r2SCAN ΔSCF on HSE06 geometries run on Al2O3 layer on the 4H-SiC(0001) surface, Al atom (bonded to 2 O at 1.77 to 1.94 Å, 1 C at 1.98 Å and 1 Al at 2.62 Å; 1.5 Å from the defect's centre; 1.2 Å into the amorphous Al2O3 from the interface at the C face (000-1) of 4H-SiC) at an O vacancy (charge 0; 1.8 Å into the amorphous Al2O3 from the interface at the C face (000-1) of 4H-SiC) in a stack (remark: atoms' shifts narrowly missed their lab check; one small model of the interface; the frozen core made Al's shifts 12% off in test molecules) finished: Al 2p CLS vs. mean BE inside defect-free a-Al2O3 = -1.41 eV
PBEsol ΔSCF on HSE06 geometries run on amorphous SiO2 capped with amorphous Al2O3, Al atom (bonded to 3 O at 1.67 to 1.78 Å and 1 F at 1.76 Å; bonded to the added F; 1.2 Å into the amorphous Al2O3 from the interface) at an O vacancy with added 2 F (charge 0; 1.8 Å into the amorphous Al2O3 from the interface) in a stack (remark: atoms' shifts narrowly missed their lab check; one small model of the interface; includes a wider rearrangement of the stack; the frozen core made Al's shifts 12% off in test molecules) finished: Al 2p CLS vs. mean BE inside defect-free a-Al2O3 = 0.79 eV, initial-state component of the Al 2p binding-energy shift, referenced to the average peak position inside the pristine a-Al2O3 = 0.50 eV, Al 2p CLS, screening part (ref. mean line inside defect-free a-Al2O3) = 0.29 eV
r2SCAN ΔSCF run on rhombohedral LaAlO3, H_i–H_i, charge 0, atom: Al with 6 O at 1.90 to 1.93 Å, 2.4 Å from the defect (remark: such values missed their lab check, which had only other elements) finished: change in aluminum 2p binding energy from its perfect-crystal value = 0.09 eV, Al 2p initial-state CLS vs. defect-free bulk = 0.10 eV, final-state relaxation contribution to the Al 2p BE shift from the perfect-lattice value = -0.01 eV